Computed values

Calculations on an O atom (bonded to 1 In and 2 Ga; 3.77 Å from the defect) at an O vacancy (charge +2; the missing O was bonded to 1 In and 2 Ga; nearest metals Ga at 2.0 Å, In at 2.4 Å, Ga at 3.0 Å, Ga at 3.1 Å and Ga at 3.2 Å) in amorphous 1:2:1 indium-gallium-zinc oxide with LAK on r²SCAN geometries (remark: such values missed their lab check; a learned potential made the glass) yield a C_Q (e²qQ/h) of ¹⁷O of 3.98 MHz. With r²SCAN on r²SCAN+rVV10 geometries, we obtain for a surface Mo atom (bonded to 10 Mo, and to 2 C of the adsorbate; level with the adsorbate-free surface's top heavy atom) beside intact adsorbed (2,4-dimethylpentadienyl)(ethylcyclopentadienyl)ruthenium on pristine molybdenum (110) substrate (coverage 0.89 per nm²) (remark: partly dissociated, with a bond stretched by over 18%) a Bader atomic charge q(Mo) in the electronic ground state of 0.31 e and a Bader charge on Mo in the core-hole state, including the charge of the hole of -0.17 e.